First-principles data

## NiSnO₂ (P6₃/mmc)
DFT (PBEsol) results
remark: not the ground state; doubtful: two programs disagree under PBEsol
largest on-site spin moment: 0.919 μB

## Ba₂ErPO₆ (Fm-3m)
PBEsol+SOC results
largest on-site spin moment: 2.687 μB
maximum absolute local orbital moment: 4.061 μB

## La₂Mn₂O₃Te₂ (I4/mmm)
TPSS results
largest on-site spin moment: 4.143 μB

## CsErS₂ (R-3m), biaxially strained by +1.2% in the (0001) plane
r2SCAN meta-GGA results
largest on-site spin moment: 2.791 μB